DFT results

- CsCl-type CuZr, uniaxial strain ∥ [110]: -0.5%: PBEsol density 7.670 g/cm³, mean distance to the nearest neighbour 2.789 Å, shortest distance from Zr to its first shell of neighbours 2.789 Å, longest distance from Zr to its first shell of neighbours 2.795 Å, mean transverse strain 0.204 % [experimental value: unstrained CuZr (amorphous): density 7.3 g/cm³]
- MoNb2CN2 (space group #187): r2SCAN density 8.248 g/cm³, mean distance to the nearest neighbour 2.195 Å, lattice constant a 2.951 Å, lattice constant c 8.589 Å, mean distance from the Mo site to its 6 nearest neighbours 2.169 Å
- Ga3PSb2 (space group I-4m2): PBEsol density 5.247 g/cm³, mean distance to the nearest neighbour 2.523 Å, lattice constant a 4.164 Å, lattice constant c 17.65 Å, mean distance from the Ga site to its 4 nearest neighbours 2.552 Å
- scandium iron aluminum oxide (Sc2FeAlO6) (space group #12): PBEsol density 4.404 g/cm³, mean distance to the nearest neighbour 1.875 Å, lattice constant a 5.529 Å, lattice constant b 5.041 Å, lattice constant c 7.271 Å, β of the conventional cell 91.00 °
- ordered Ga0.5Al0.5P0.25Sb0.75 (space group #115): PBEsol density 4.589 g/cm³, mean distance to the nearest neighbour 2.566 Å, lattice constant a 4.219 Å, lattice constant c 11.98 Å, mean distance from the P site to its 4 nearest neighbours 2.454 Å
- scandium gold iron oxide (ScAu2FeO4) (space group #164): PBE (remark: not the ground state) density 8.592 g/cm³, mean distance to the nearest neighbour 2.064 Å, lattice constant a 3.181 Å, lattice constant c 12.32 Å, mean distance from the Fe site to its 6 nearest neighbours 2.093 Å
- tin lead zirconium oxide (SnPbZr2O6) (space group #25): PBE density 6.733 g/cm³, mean distance to the nearest neighbour 2.130 Å, lattice constant a 4.130 Å, lattice constant b 8.305 Å, lattice constant c 4.346 Å, mean distance from the Sn site to its 12 nearest neighbours 2.963 Å
- ordered Ba0.5Sr0.5HfO3 (space group #225): r2SCAN density 7.959 g/cm³, mean distance to the nearest neighbour 2.239 Å
- ordered Mg0.75Zn0.25O (space group #166): PBEsol density 4.442 g/cm³, mean distance to the nearest neighbour 2.107 Å, lattice constant a 2.993 Å, lattice constant c 29.24 Å, shortest distance from Zn to another atom 2.136 Å
- CoPtNi2 (space group Cmmm): PBEsol density 13.10 g/cm³, mean distance to the nearest neighbour 2.544 Å, lattice constant a 5.088 Å, lattice constant b 7.128 Å, lattice constant c 2.597 Å, mean distance from the Co site to its 12 nearest neighbours 2.554 Å
- ordered Sc0.5Ga0.5N (space group #123): PBEsol density 5.657 g/cm³, mean distance to the nearest neighbour 2.182 Å, lattice constant a 3.086 Å, lattice constant c 4.399 Å, mean distance from the Ga site to its 6 nearest neighbours 2.188 Å
- ordered Ga0.5Al0.5P (space group #115): PBEsol density 3.246 g/cm³, mean distance to the nearest neighbour 2.361 Å, lattice constant a 3.860 Å, lattice constant c 10.89 Å, mean distance from the P site to its 4 nearest neighbours 2.362 Å
- zirconium(III) nitride (ZrN) (space group #194): PBE density 7.197 g/cm³, mean distance to the nearest neighbour 2.300 Å, lattice constant a 3.194 Å, lattice constant c 5.497 Å, mean distance from the Zr site to its 6 nearest neighbours 2.300 Å [experimental value: ZrN (NaCl type, Fm-3m): density 7.349 g/cm³ (X-ray density)]
- B4Al2N5P (space group P3m1): r2SCAN density 3.191 g/cm³, mean distance to the nearest neighbour 1.662 Å, lattice constant a 2.668 Å, lattice constant c 16.73 Å, mean distance from the B site to its first shell of neighbours 1.611 Å
- In3As2Sb (space group #6): PBE density 5.358 g/cm³, mean distance to the nearest neighbour 2.705 Å, lattice constant a 7.772 Å, lattice constant b 4.478 Å, lattice constant c 10.97 Å, β of the conventional cell 90.06 °
- nickel (Ni) (space group #225), (111)-layered antiferromagnetic order: PBEsol density 9.440 g/cm³, mean distance to the nearest neighbour 2.444 Å [experimental value: Ni (cubic, Fm-3m): density 8.9 g/cm³ (293 K)]
- Pb3SiSe (space group #156): PBE density 7.676 g/cm³, mean distance to the nearest neighbour 2.883 Å, lattice constant a 4.316 Å, lattice constant c 9.769 Å
- SnPbSi2O8 (space group #44): r2SCAN density 6.767 g/cm³, mean distance to the nearest neighbour 1.811 Å, lattice constant a 6.410 Å, lattice constant b 6.513 Å, lattice constant c 5.996 Å, mean distance from the Pb site to its 6 nearest neighbours 2.111 Å
- Ti-Co-Pt-Al compound TiCoPtAl (space group #99): PBEsol density 10.07 g/cm³, mean distance to the nearest neighbour 2.571 Å, lattice constant a 3.098 Å, lattice constant c 5.647 Å, mean distance from the Co site to its 14 nearest neighbours 2.753 Å
- GaAl2N3 (space group I-4m2): PBEsol density 4.258 g/cm³, mean distance to the nearest neighbour 1.903 Å, lattice constant a 3.127 Å, lattice constant c 13.21 Å, mean distance from the N site to its 4 nearest neighbours 1.913 Å
- fcc La (space group Fm-3m): PBE density 6.305 g/cm³, mean distance to the nearest neighbour 3.726 Å, lattice constant a 5.270 Å, mean distance from the La site to its 12 nearest neighbours 3.726 Å [experimental value: density 6.166 g/cm³ (fcc), a = 5.31 Å (β, fcc A1, phase stable at 330-864 C)]
- ScGaGeO (space group #166): r2SCAN density 5.119 g/cm³, mean distance to the nearest neighbour 2.176 Å, lattice constant a 3.823 Å, lattice constant c 31.26 Å, mean distance from the Ga site to its first shell of neighbours 1.882 Å
- hafnium zirconium tantalum nitride (HfZr2Ta2N5) (space group #166): PBEsol density 11.82 g/cm³, mean distance to the nearest neighbour 2.219 Å, lattice constant a 3.158 Å, lattice constant c 38.68 Å, mean distance from the Ta site to its 6 nearest neighbours 2.204 Å
- yttrium gallium aluminum oxide (YGaAl2O6) (space group #155), R3-ordered, unlike-pair fraction 25%: PBE density 4.825 g/cm³, mean distance to the nearest neighbour 1.957 Å, lattice constant a 5.167 Å, lattice constant c 27.56 Å